Computed values

Th2Ir2Pt4Ga (C2/m), no spin; r²SCAN; cell volume per atom: 18.6 Å3/atom
chalcopyrite cadmium silicon arsenide (I-42d), As vacancy (V_As); the study of a defect in DD-RSH-CAM (on r²SCAN+rVV10's structures); EC − ED (DD-RSH-CAM): 1.29 eV; DD-RSH-CAM acceptor transition level of the defect relative to the valence band maximum: 0.51 eV; ΔE between deepest V_anion level and nearest band edge (DD-RSH-CAM): 0.51 eV